formula, symmetry, case, theory, remark, result
amorphous phase of In-Ga-Zn-O with 1:1:4 cation stoichiometry, -, "O atom (neighbours Ga at 1.96 Å (which has 4 O), Zn at 1.97 Å (4 O), Zn at 2.14 Å (4 O), Zn at 2.14 Å (4 O); 1.78 Å from the defect) at an O vacancy (charge +2; the missing O was bonded to 1 Ga and 3 Zn; nearest metals Ga at 1.8 Å, Zn at 2.0 Å, Zn at 2.3 Å, Zn at 2.5 Å and Ga at 2.9 Å), broadened by 1 eV, energy scale aligned to the experimental peak of ZnO", LAK with a full core hole on r2SCAN geometries, such values missed their lab check; a learned potential made the glass, O K-edge absorption onset at a cross section of 0.25 Mb 531.83 eV; O K-edge XAS centroid (528–548 eV) 538.25 eV; X-ray energy at which the O K-edge absorption has its only peak 533.6 eV
Zr in place of one Si atom in the top plane of the Si-terminated IrSi(011) surface, -, axes b < a < c, rev-vdW-DF2, -, h_Zr above the clean-surface top atomic plane 0.56 Å; off-site displacement of Zr 0.58 Å; nearest Zr–Ir separation 2.62 Å; nearest Zr–Si separation 2.89 Å; atoms-in-molecules (AIM) charge of zirconium 1.46 e; greatest distance moved by a host atom 0.27 Å
atomic F adsorbed on Al/Cu-terminated θ-CuAl2(101), -, -, detailed balance with unit sticking on RPBE//rev-vdW-DF2, the same calculation in rev-vdW-DF2 missed its lab check on binding energies, log10 k_des(200 °C) in s⁻¹ -38.9; log10 k_des(300 °C) in s⁻¹ -29.7; log10 k_des(400 °C) in s⁻¹ -23.2
Mg at the Σ3 (112)[1-10] symmetric tilt grain boundary in fcc Rh, -, 1.41 solute atoms per nm², DFT (PBEsol), the same calculation in r2SCAN missed its lab check, "minimum segregation energy over all sites, relative to the most stable bulk Rh site (negative if bound) -0.23 eV"
"silicon dangling bond with two Si neighbors and one O neighbor, near the interface between Si(001) and HfO2", -, "0.4 Å into the Si from interface 1, the upper (001) face of Si against HfO2, total charge 0, reaction: Si• + H2S → Si-SH + H", r2SCAN + harmonic transition-state theory, "one path at one site in one model; the bonds that change differ from those named; the released atom ends up bonded, not free; only H's modes are counted; no tunnelling; not checked against measurements", k_H/k_D for the reverse reaction at 125 °C 1.6; k_H/k_D for the reverse reaction at 400 °C 1.5
SiH3SiH2* → SiH3* + SiH2* on Si/Ti-terminated Ti5Si3(0001), -, -, harmonic transition-state theory on r2SCAN+rVV10//rev-vdW-DF2, "the same calculation in rev-vdW-DF2 missed its lab check on barriers; run without spin, with rev-vdW-DF2's change with spin added; the program warned about an electronic state; an earlier saddle may be higher", "log₁₀ of the forward rate constant k_f (s⁻¹) at 200 °C 6.4; log₁₀ of the forward rate constant k_f (s⁻¹) at 300 °C 7.6; log₁₀ of the forward rate constant k_f (s⁻¹) at 400 °C 8.4; log₁₀(k_−1/s⁻¹), reverse step, per site with θ = 1 for each reacting adsorbate, T = 300 °C -1.0"
"Ru(0001) with 0.25 ML of O in hcp hollows, (2×2)", -, "band of the antisymmetric C-H stretch of CH3 bonded to Pt (4 modes per cell) at the reacting site after the step Pt(MeCp)Me3 → Pt(MeCp)Me2* + Me*, lateral cell size 1.0 nm²", r2SCAN+rVV10, such values missed their lab check in r2SCAN+rVV10; the product may have lower forms, intensity-weighted mean harmonic frequency 3092 cm^-1; Morse estimate of the anharmonic vibrational wave number 2961 cm^-1; harmonic band position after H → D exchange 2291 cm^-1
4H-SiC(11-20) (rest of the surface covered with H), -, "reaction CH3* + H* → CH2* + H2(g) (elimination from an adsorbed fragment; the group's H leaves with the other site's H) at two bonded surface atoms (Si-CH3 and C-H), periodic cell with a 1.07 nm² cross section", r2SCAN+rVV10, not checked against measurements; the path's product lies well above the lowest, reverse activation energy relative to the adsorbed products 0.40 eV
amorphous Si3N4 with areal densities of 4.3 × 10¹⁴ NH2/cm² and 4.3 × 10¹⁴ NH/cm², -, "O atom (in a molecule with no bond to the surface; bonded to H and C; accepting an H bond from N, donating an H bond to N) of intact adsorbed MeOH, adsorbate coverage of 0.86 per nm²", HSE06 ΔSCF on r2SCAN+rVV10 geometries, "its lab check passed, but had no case like this; one small patch, and a learned potential made the glass; the surface is metastable, as it has a lower form", "O 1s core-level binding energy (CLBE, from the surface's pre-adsorption vacuum level, aligned to one measured peak) 536.49 eV"
clean TiN(100), -, "ordered monolayer of the carboxylic acid C12H22O2 (R-COOH → RCOO* + ½ H2, R = undec-10-enyl), coverage 3.74 molecules nm⁻², 1 per surface cell", r2SCAN+rVV10 on rev-vdW-DF2 geometries, not checked against measurements, reaction energy per molecule relative to the uncoated surface and gas-phase molecules (negative = favorable) -3.39 eV; work function of the surface without the monolayer 2.80 eV
perovskite CaTiO3 with 4 Ca replaced by Na and 4 Ti by Ta in a supercell of 8 formula units, -, "SG P1, 1 SQS cell, unstressed", r2SCAN+rVV10, not checked against measurements, average Ca bond length 2.463 Å; minimum Ca bond distance d_min 2.313 Å; effective coordination number (ECN) of calcium 7.8; max. Ca displacement from ideal site 0.34 Å; average Na bond length 2.529 Å; minimum Na bond distance d_min 2.333 Å
21.7 O per nm² adsorbed on fully H-capped Ge(111) (one H on every topmost Ge), -, "reaction H2O(g) → O(surface) + H2(g), lateral cell area of 1.25 nm²", RPBE//r2SCAN+rVV10, "r2SCAN+rVV10 missed its lab check on metals; a rebuilt layer, which a real surface needn't reach", "cumulative average reaction energy up to this coverage, starting from zero 0.19 eV"
*Hf(NH)F → *HfNF + *H on the Hf/N-terminated HfN(100) facet, -, -, harmonic transition-state theory on optB88-vdW//rev-vdW-DF2, "the same calculation in rev-vdW-DF2 missed its lab check on barriers; the barrier may be too low, as DFT didn't follow the whole path", "log₁₀ of the forward rate constant k_f (s⁻¹) at 200 °C 1.1; log₁₀ of the forward rate constant k_f (s⁻¹) at 300 °C 3.1; log₁₀ of the forward rate constant k_f (s⁻¹) at 400 °C 4.6; log₁₀(k_−1/s⁻¹), reverse step, per site with θ = 1 for each reacting adsorbate, T = 300 °C 4.8"
InSb (F-43m) at a substitutional Cd doping level of 9.0×10²⁰ cm⁻³ (In-site dopant fraction x = 6.25%), -, "neutral dopants in a periodic supercell, lattice constants fixed at the undoped r2SCAN+rVV10 values, without SOC", DFT (r2SCAN), not checked against measurements, free-hole density normalized to the dopant density (p/N_dop) 1
m-ZrO2, -, "palladium atom occupying a zirconium lattice site (PdZr), charge +1, spin 1/2, about C1 symmetry, nucleus: Zr with 7 O at 2.04 to 2.30 Å, 4.78 Å from the atom with the most spin", DD-PBE0 on HSE06 geometries, "hardly checked against measurements for such a metal; a lower, rearranged state exists; the isotropic part lacks core polarization", ⁹¹Zr anisotropic hyperfine coupling constant b (A∥ = a + 2b) -0.60 MHz
a 3-atom Mo cluster on α-cristobalite SiO2(101) with 2.4 OSiMe3 and 2.4 OH per nm², -, unreacted with the surface, rev-vdW-DF2, "the same calculation in r2SCAN+rVV10 missed its lab check; may include a change of the surface itself; an atom lies within the surface; the two forms lie at unlike depths, so it's no preference of shape; rests on an intact structure that is metastable against reacting with the surface; the program warned about an electronic state", E(heaped or upright) − E(flat-lying) -0.44 eV
SiH3CH3* → CH3* + SiH3* on tetragonal MoSi2(112) (Si-terminated) with 5.6 I/nm² preadsorbed, -, simulation cell of 1.24 nm² in the surface plane, RPBE//rev-vdW-DF2, not checked against measurements; the surface itself rearranges; the search may have missed a lower arrangement of the layer, reaction energy for separately adsorbed reactants and products 1.41 eV
C, Fd-3m, "substitutional aluminum neighboring substitutional beryllium (AlC–BeC), lowest-energy configuration for each charge state", hybrid DFT (HSE06), -, "change in defect formation energy at -1.5% volumetric strain under hydrostatic deformation, charge state -1, Fermi level at the VBM 438 meV; change in defect formation energy at +1.5% volumetric strain under hydrostatic deformation, charge state -1, Fermi level at the VBM -436 meV; formation energy shift for q = -1 at E_F = E_V under -2% in-plane biaxial strain on (001), energetically preferred orientation 850 meV; formation energy shift for q = -1 at E_F = E_V under +2% in-plane biaxial strain on (001), energetically preferred orientation -1309 meV; E_form(ε = -1%) − E_form(ε = 0), uniaxial σ ∥ [110], q = -1, E_F = E_V, lowest-energy orientation 82 meV; E_form(ε = +1%) − E_form(ε = 0), uniaxial σ ∥ [110], q = -1, E_F = E_V, lowest-energy orientation -427 meV"
O interstitial near the amorphous HfO2/amorphous In2O3 interface, -, "1.0 Å deep in a-In2O3 from interface 1, coordination 1 Hf + 2 In (q = +2), 2 Hf + 2 In (q = -2)", hybrid DFT (HSE06), one site in one model; the glass itself may hold the carrier; the defect moves or rebonds away from this site; not converged with the cell's size; its depth differs with its charge; this method missed its lab check; includes rebonding, ΔQ = (Σ m_i ΔR_i²)^½ between charge states 0 and -2 30.2 amu^½ Å
bare wurtzite ZnO(10-10), -, "ordered monolayer of the carboxylic acid C13H26O2 (R-COOH → RCOO* + H*, R = dodecyl, H* on a surface anion), 3.98 molecules per nm², 2 per cell", rev-vdW-DF2, this kind of calculation missed its lab check, "SAM thickness (uncoated surface's top atom to molecules' top atom, H atoms excluded) 13.5 Å"
bulk solid Ti(C12H23P)2Cl4 (C12H23P structure in SMILES: C1CCC(PC2CCCCC2)CC1), -, "molecular crystal, space group P21/c, Z = 2 in the primitive cell", rev-vdW-DF2, "this method missed its lab check on differences between like compounds; probably too high, as the crystal has no thermal expansion or disorder", "ΔS_subl (T = 298 K, P = 1 bar) 300 J/(mol K)"
amorphous GaZnO_x (Ga/Zn = 1/1), -, "Ga atom (bonded to 4 O; 3.50 Å from the defect) at an O vacancy holding one H (charge +1; as H on metal; the missing O was bonded to 2 Ga and 1 Zn; nearest metals Ga at 1.5 Å, Ga at 2.1 Å, Zn at 2.3 Å, Ga at 3.3 Å and Ga at 3.4 Å)", HSE06 on r2SCAN geometries, "such values missed their lab check; a learned potential made the glass; the sign means little, as η is near 1", nuclear quadrupole coupling constant C_Q of ⁷¹Ga 10.2 MHz
a (001) superlattice of perovskite BaTiO3 and BaSnO3, -, "2 and 2 cation planes in turn, stress-free, space group Amm2, pseudocubic axes a ≤ b", r2SCAN+rVV10, not checked against measurements, average polar displacement of Ti along a 0.143 Å; b component of the average Ti polar displacement 0.143 Å; mean polar displacement Δ_Ti along c 0.000 Å; ionic dipole moment per unit volume from formal charges 14.4 μC/cm²
protonolysis reaction TaFI4(g) + HF(g) → TaF2I3(g) + HI(g), -, -, ωB97X-D3(BJ), -, length of the reacting Ta–I bond in the first reactant 2.65 Å; Mayer's bond order for the reacting tantalum-iodine bond in the first-listed reactant 1.26; Hirshfeld charge of Ta in the first reactant 0.44 e; R_H–F (reacting bond in reactant 2) 0.93 Å; Mayer bond order of the second reactant's reacting hydrogen–fluorine bond 0.97